First-principles data

| Crystal | Symmetry | Method | Calculated band gap E_g [eV] |
|---|---|---|---|
| CaCo2B6 | Immm | r2SCAN meta-GGA | 0.0 |